gaseous C2HF3⁻, doublet, anion of: trifluoroethylene by ωB97X-D3(BJ) (remark: the ion is at best metastable) -> smallest carbon-fluorine bond distance 1.395 Å, longest C-F bond 1.416 Å, length of the C–H bond 1.091 Å, C–C distance 1.430 Å
gaseous C2F3Cl⁻, doublet, anion of: chlorotrifluoroethylene by ωB97X-D3(BJ) -> smallest carbon-fluorine bond distance 1.339 Å, longest C-F bond 1.358 Å, C–C distance 1.317 Å, length of the C–Cl bond 2.419 Å
gaseous c-C3F6O, name: hexafluoropropylene oxide by ωB97X-D3(BJ) -> smallest carbon-fluorine bond distance 1.325 Å, longest C-F bond 1.336 Å, length of the shortest C-C bond 1.454 Å, bond length r_max(C–C) 1.530 Å, smallest carbon-oxygen bond distance 1.376 Å, longest C-O bond 1.414 Å
gaseous i-C3F7I⁺, doublet, cation of: heptafluoro-2-iodopropane by ωB97X-D3(BJ) -> smallest carbon-fluorine bond distance 1.314 Å, longest C-F bond 1.338 Å, internuclear distance of the C–C bond 1.563 Å, length of the C–I bond 2.200 Å